Simulation summary

HSE06 on r²SCAN geometries run on InGaZnO4 quenched into the amorphous state at 270 K ps⁻¹, O atom (bonded to 1 In, 1 Ga and 1 Zn at 1.86 to 2.09 Å), defect-free, quenched sample 2 (remark: such values missed their lab check; a learned potential made the glass) finished: quadrupole coupling C_Q of ¹⁷O = 5.34 MHz
rev-vdW-DF2//r²SCAN+rVV10 run on amorphous SiO2 surface with 1.4 free OH/nm², etch step (*O)3Si(OH) + HF(g) → (*O)3SiF + H2O(g) (HF replacing OH), at the Si that starts bonded to O at 1.62, O at 1.64, O at 1.64 and O at 1.66 Å, whose 1.62 Å bond breaks, 1.45 nm² cell (remark: not checked against measurements; one patch of a glass that a learned potential made; one site of one small amorphous model; other bonds change too; the surface is metastable, as it has a lower form) finished: reaction energy (from the separated reactants to the separated products) = -0.38 eV, reaction energy (from the separated reactants to the adsorbed products, before desorption) = -0.70 eV, desorption energy of the gaseous product = 0.32 eV